DFT-r2SCAN gives ZrMnRh₂ in Fm-3m, #225 a reflectance at a wavelength of 450 nm of 47 %, a reflectance at a wavelength of 550 nm of 45 %, a reflectance at a wavelength of 633 nm of 54 % and a reflectance at a wavelength of 650 nm of 56 %.

DFT-HSE06 predicts that SrPuNbO₆ in P-31c, #163 has a calculated direct band gap of 3.20 eV.

DFT-r2SCAN gives Hf₃MoAl₈ in R3m, #160 a real part of the relative permittivity at 633 nm of 6.4 and a dielectric loss factor ε″ at 633 nm wavelength of 27.

r²SCAN shifted to the HSE06 gap predicts that MgCrN₂ in P6₃/mmc, #194 has a refractive index at 589 nm (E ⊥ c) of 5.01 and a c-axis refractive index at 589 nm of 3.10.

DFT-r2SCAN predicts that CuHg₂TeO₆ in C2/m, #12 has an energy separation to the next valence band of the same spin of 0.17 eV.

r²SCAN+rVV10 gives HgIn₄P₄S in R3m, #160 a centroid of the occupied P 3p PDOS (E_VBM = 0) of -2.58 eV, a number of 3p electrons per sulfur atom in filled states of 4.9 and a centroid of the occupied S 3p PDOS (E_VBM = 0) of -2.76 eV.

DFT-r2SCAN predicts that MoZnGa₂ in I4/mmm, #139 has a small-sphere absorption in water over the 400–700 nm range of 5.2 μm²/μm³ and a small-sphere absorption in water over the 700–1350 nm range of 1.9 μm²/μm³.

DFT-r2SCAN predicts that LiZn₅F₁₂ in Cmmm, #65 has a ρλ along the worst axis of 392 ×10⁻¹⁶ Ω m² and a transport spin polarization Pt of -100 %.